Calculated properties

α-cristobalite SiO2(101) with 4.9 single silanols per nm², C atom (in C6H18N3Zr; bonded to 3 H and N; one of 6 alike) of the adsorbed product of the step O-H* + Zr(NMe2)4 → O-Zr(NMe2)3* + HNMe2, coverage 0.61 per nm² by r2SCAN+rVV10 (remark: the product may have lower forms) => minimum C–H bond length 1.09 Å, maximum C–H bond length 1.10 Å, carbon–nitrogen bond length 1.46 Å, height h above the top non-H atom of the adsorbate-free slab 1.3 Å
pristine Ru(0001), C atom (in C2H4; bonded to 2 H and C, and to 2 Ru of the surface; one of 2 alike) of the adsorbed product of the step Et* → CH2=CH2* + H* (earlier: Et is adsorbed alone), θ = 0.99 nm⁻² by r2SCAN+rVV10 (remark: the product may have lower forms) => minimum C–H bond length 1.09 Å, maximum C–H bond length 1.14 Å, bonded C–C distance 1.45 Å, minimum C–Ru bond distance to the substrate 2.18 Å, largest C(adsorbate)–Ru(surface) bond distance 2.33 Å, height h above the top non-H atom of the adsorbate-free slab 1.9 Å
amorphous HfO₂ with 6.7 OH groups/nm², C atom (bonded to 2 H and 2 C) of intact adsorbed EtCOOH, θ = 0.84 nm⁻² by r2SCAN+rVV10 (remark: one small patch, and a learned potential made the glass) => minimum C–H bond length 1.09 Å, maximum C–H bond length 1.10 Å, d_min(C–C) 1.50 Å, max. C-C bond distance 1.52 Å, height h above the top non-H atom of the adsorbate-free slab -0.3 Å